{"compound": "low-density non-crystalline InGaZnO4 (mass density 4.75 g/cm³)", "system": "O atom (bonded to 1 In and 2 Ga; 2.65 Å from the defect) at an O vacancy holding one H (charge +1; as H on metal; the missing O was bonded to 2 Ga and 1 Zn; nearest metals Ga at 1.7 Å, Ga at 1.9 Å, Zn at 2.3 Å, Ga at 3.6 Å and In at 3.8 Å)", "method": "LAK on r2SCAN geometries", "remark": "such values missed their lab check; a learned potential made the glass", "electric quadrupole coupling constant C_Q of the O-17 nucleus [MHz]": 4.47}